* RhSi (space group Pnma), free-standing 0.75 nm diameter [010] nanowire, 10 atoms per repeat, as Rh5Si5: RPBE on rescaled r²SCAN geometries (remark: functionals differ widely on its moments; its moments gain little, and may vanish with more k-points) largest atomic moment, m_max 0.00 μB